We ran SCAN on NaLiMgTe2 (space group P3m1) and found that its calculated electronic band gap is 2.5 eV.
We ran HSE06 hybrid DFT on CuCd2GaSe4 (space group I-4) and found that its calculated electronic band gap is 1.2 eV.
When YB (space group R-3m) is calculated with r²SCAN+rVV10, the calculated electronic band gap is 0.0 eV.
When ordered Mg0.25Hg0.375Zn0.375S (space group P3m1) is calculated with B1WC, the calculated electronic band gap is 1.4 eV.
We ran HSE12 on LiAlSiSe4 (space group I-4) and found that its calculated electronic band gap is 4.0 eV.
When SrAg3Ga (space group I4mm) is calculated with PBEsol+U, the calculated electronic band gap is 0.0 eV.
In experiments on AgTlS2 (phase not stated), the band gap is 1.1 eV. When AgTlS2 (space group P-4m2) is calculated with r2SCAN meta-GGA, the calculated electronic band gap is 0.0 eV.
Experiment gives unstrained ZnSiAs2 (chalcopyrite, I-42d) a band gap of 1.74 eV (298 K, pseudodirect). We ran M06-SX on ZnSiAs2 (space group I-42d) (on the lattice of ZnSiP2) and found that its calculated electronic band gap is 1.5 eV.
When Ca2PdO4 (space group Cmmm) is calculated with DFT-LDA, the calculated electronic band gap is 1.0 eV.
When CaPtAs2O8 (space group C2/m) (-1% biaxial strain in the (001) plane) is calculated with HSE06 hybrid DFT, the calculated electronic band gap is 3.4 eV.
When ordered Sr2TeBr1.5Cl0.5 (space group Cm) is calculated with DD-RSH-CAM, the calculated electronic band gap is 4.6 eV.
When NaGaP2Se3S3 (space group P1) is calculated with HSE06+D3, the calculated electronic band gap is 2.4 eV.